DFT results

Ta2Se in P4/nmm, -2% biaxial strain in the (001) plane | BEEF-vdW | N(E) within ~0.2 eV of E<sub>F</sub>: 0.763 states/eV per atom | average in-plane stress (tensile positive): -5.846 GPa
Nb<sub>4</sub>Au in Fmmm, orthorhombic, uniaxial strain ε = +2.4% along [001] | r2SCAN | V/N: 17.9 A^3/atom
BaSrCrSnO<sub>6</sub> in F-43m, cubic, (001) biaxial strain, ε = -3% | PBEsol | V/N: 12.0 A^3/atom
RuBiO3 in Pm-3m, on the lattice of CrBiO3 | LAK | N(E) within ~0.4 eV of E<sub>F</sub>: 0.731 states/eV per atom
V<sub>6</sub>CrRu in Cmmm, orthorhombic, pressure: 5 GPa | r2SCAN | a-axis lattice constant: 5.880 Å | b lattice parameter: 8.346 Å | unit-cell edge length c: 4.127 Å | density: 7.523 g/cm³ | mean nearest-neighbor separation: 2.521 Å | shortest Ru–X distance (X in the first shell): 2.552 Å
SrZrIrAl in F-43m, cubic | HSE06 | formation energy from the elements: -0.28 eV atom⁻¹
LaYAl2O6 in Imm2 | PBEsol | V/N: 10.5 A^3/atom
In<sub>3</sub>Al<sub>2</sub>PSb<sub>4</sub> in C2, monoclinic, (001) biaxial strain, ε = +3% | r2SCAN | harmonic mean of the directional hole effective masses: 0.092 m0 | ΔE vs. the undeformed cell: 15.41 meV per atom | average in-plane stress (tensile positive): 2.616 GPa